| compound | system | theory | remark | result |
|---|---|---|---|---|
| cleavage of the Ge–Cl bond in Ge(OH)3-Cl by aqueous HCl | with 3 extra water molecules treated explicitly, 1 mol L⁻¹ preassembled etchant, via an associative pathway | LC-ωPBE-D3(BJ)/SMD//B3LYP-D4 | this method missed its lab check | overall free-energy barrier ΔG‡ (25 °C, largest climb from the reactants or any earlier minimum) 30.2 kJ/mol; log₁₀(k_TST/s⁻¹) per bond (25 °C, [preassociated etchant] = 1 M) 7.5 |
| scission of the B–O bond in the borosilicate glass model cluster B(OH)2-OSi(OH)3 by aqueous OH⁻ | associative pathway, 2 additional explicit waters, etchant concentration 1 mol/L | LC-ωPBE-D3(BJ)/SMD//B3LYP-D4 | this method missed its lab check | overall free-energy barrier ΔG‡ (25 °C, largest climb from the reactants or any earlier minimum) 56.1 kJ/mol; log10(k_Eyring/s⁻¹) per bond at 25 °C with 1 mol/L etchant 3.0 |
| Si-H cleavage, Si(CH3)3-H cluster for H-rich SiC or SiCO, OH⁻, aqueous | associative pathway, 3 additional explicit waters, etchant concentration 1 mol/L | ωB97M-V/SMD//B3LYP-D4 | this method missed its lab check | overall free-energy barrier ΔG‡ (25 °C, largest climb from the reactants or any earlier minimum) 80.4 kJ/mol; log10(k_Eyring/s⁻¹) per bond at 25 °C with 1 mol/L etchant -1.3; log_10 of the per-bond second-order Eyring rate constant (M⁻¹ s⁻¹) at 25 °C in the dilute limit -1.3 |
| aqueous HF cleaving the Si-Si bond of SiH2(NH2)-SiH3 (silicon-rich nitride, cluster model) | microsolvated by 3 extra waters, 1 mol/L etchant, associative route, not the most favorable path found | ωB97M-V/C-PCM//B3LYP-D4 | this method missed its lab check; rough, as a constrained structure stands in for a saddle | overall free-energy barrier ΔG‡ (25 °C, largest climb from the reactants or any earlier minimum) 111.2 kJ/mol |
| H3PO4-assisted hydrolysis of the Si–N bond in the silicon nitride cluster model Si(NH2)3-NHSiH3 in aqueous solution | microsolvated by 3 extra waters, 1 mol/L etchant, associative route, not the most favorable path found | r2SCAN-D4/SMD//B3LYP-D4 | this method missed its lab check; ωB97M-V's Si-N barriers are far below those from measured etch rates | overall free-energy barrier ΔG‡ (25 °C, largest climb from the reactants or any earlier minimum) 36.0 kJ/mol |
| aqueous peracetic acid oxidation of Si–H in Si(SiH3)2(OH)-H with HF present, a cluster model of Si | +3 explicit H2O, [preassociated etchant] = 1 M, stepwise oxidation | LC-ωPBE-D3(BJ)/SMD//B3LYP-D4 | this method missed its lab check | overall free-energy barrier ΔG‡ (25 °C, largest climb from the reactants or any earlier minimum) 122.1 kJ/mol; log₁₀(k_TST/s⁻¹) per bond (25 °C, [preassociated etchant] = 1 M) -8.6 |
| aqueous Ga(OH)2(H2O)-AsH2 + HF reaction (Ga–As cleavage, GaAs cluster model) | 6 additional explicit water molecules, 1 M etchant, pathway in which the metal first binds the incoming group | r2SCAN-D4/SMD//B3LYP-D4 | this method missed its lab check; the metal has fewer neighbors than in many solids, so may react far more easily than its film; the metal may hold too few waters; ωB97M-V's barriers on metals are below measured ones | overall free-energy barrier ΔG‡ (25 °C, largest climb from the reactants or any earlier minimum) 65.8 kJ/mol; log10(k_Eyring/s⁻¹) per bond at 25 °C with 1 mol/L etchant 1.3 |
| Si–O bond scission in aqueous SiF3-OSiF3, a molecular model of SiO2, by H2O with the aid of H3PO4 | associative pathway, 3 additional explicit waters, etchant concentration 1 mol/L | PBE0-D3(BJ)/SMD//B3LYP-D4 | this method missed its lab check | overall free-energy barrier ΔG‡ (25 °C, largest climb from the reactants or any earlier minimum) 38.1 kJ/mol; log10(k_Eyring/s⁻¹) per bond at 25 °C with 1 mol/L etchant 6.1 |
| Si-Si bond oxidation by H2O2 in water (silicon cluster model SiF3-SiH2F) | pathway other than the lowest located, oxidation via two or more elementary steps, 3 additional waters treated explicitly, 1 molar etchant | ωB97M-V/C-PCM//B3LYP-D4 | this method missed its lab check | overall free-energy barrier ΔG‡ (25 °C, largest climb from the reactants or any earlier minimum) 52.2 kJ/mol |
| Si–Ge bond scission in aqueous SiH(GeH3)2-GeH3, a molecular model of SiGe, by H2O with the aid of H3PO4 | 3 additional explicit water molecules, 1 M etchant, direct pathway without adduct formation | r2SCAN-D4/SMD//B3LYP-D4 | this method missed its lab check; ωB97M-V's barriers for Ge and SiGe are far above those from measured etch rates | overall free-energy barrier ΔG‡ (25 °C, largest climb from the reactants or any earlier minimum) 130.8 kJ/mol; log10(k_Eyring/s⁻¹) per bond at 25 °C with 1 mol/L etchant -10.1 |
| reaction in which Br2 in water oxidizes the aluminum–arsenic bond of the AlAs model cluster Al(OH)2(H2O)-AsH2 | pathway other than the lowest located, oxidation via two or more elementary steps, 3 additional waters treated explicitly, 1 molar etchant | PBE0-D3(BJ)/SMD//B3LYP-D4 | this method missed its lab check; rough, as a constrained structure stands in for a saddle; the metal has fewer neighbors than in many solids, so may react far more easily than its film; the metal may hold too few waters; ωB97M-V's barriers on metals are below measured ones | overall free-energy barrier ΔG‡ (25 °C, largest climb from the reactants or any earlier minimum) 4.8 kJ/mol |
| the aqueous oxidation of the Si-Sn bond of SiF3-SnH3 (a cluster model of SiGeSn) by HO2⁻ | 3 further explicit waters, etchant at 1 mol/L, multistep oxidation | LC-ωPBE-D3(BJ)/SMD//B3LYP-D4 | this method missed its lab check | effective activation Gibbs energy at 25 °C (maximum rise above the lowest preceding minimum, reactants and off-path minima included) 59.1 kJ/mol; log10(k_Eyring/s⁻¹) per bond at 25 °C with 1 mol/L etchant 2.4 |
| Si–Ge bond scission in aqueous Si(GeH3)3-GeH3, a molecular model of SiGe, by H2O with the aid of H3PO4 | 3 additional explicit water molecules, 1 M etchant, direct pathway without adduct formation | ωB97M-V/SMD//B3LYP-D4 | this method missed its lab check; rough, as its top isn't a saddle; ωB97M-V's barriers for Ge and SiGe are far above those from measured etch rates | overall free-energy barrier ΔG‡ (25 °C, largest climb from the reactants or any earlier minimum) 139.2 kJ/mol; log10(k_Eyring/s⁻¹) per bond at 25 °C with 1 mol/L etchant -11.6; log_10 of the per-bond second-order Eyring rate constant (M⁻¹ s⁻¹) at 25 °C in the dilute limit -11.6 |
| Si–Ge bond cleavage in SiH2(GeH3)-GeH3 (a cluster model of SiGe) by OH⁻ in aqueous solution | with 4 extra explicit water molecules and 1 M etchant, via a direct route with no adduct, other than the lowest route identified | ωB97M-V/C-PCM//B3LYP-D4 | this method missed its lab check; ωB97M-V's barriers for Ge and SiGe are far above those from measured etch rates | overall free-energy barrier ΔG‡ (25 °C, largest climb from the reactants or any earlier minimum) 54.8 kJ/mol |
| Si–Si bond rupture in aqueous medium with HF as the etching species (silicon represented by the cluster SiH2(SiH3)–SiH3) | associative pathway, 2 additional explicit waters, etchant concentration 1 mol/L | DLPNO-CCSD(T)/CBS//B3LYP-D4 plus ωB97M-V/SMD solvation | this method missed its lab check | overall free-energy barrier ΔG‡ (25 °C, largest climb from the reactants or any earlier minimum) 139.4 kJ/mol; log10(k_Eyring/s⁻¹) per bond at 25 °C with 1 mol/L etchant -11.6 |
| wet etching of the Si-N bond in SiF2-NH of the ring cluster SiF2NH(SiH2NH)3 (silicon nitride model) by HF and H3O⁺ | 3 additional explicit water molecules, 1 M preassociated etchant, alternative associative pathway, not the lowest path found | ωB97M-V/C-PCM//B3LYP-D4 | this method missed its lab check; ωB97M-V's Si-N barriers are far below those from measured etch rates | overall free-energy barrier ΔG‡ (25 °C, largest climb from the reactants or any earlier minimum) 42.2 kJ/mol |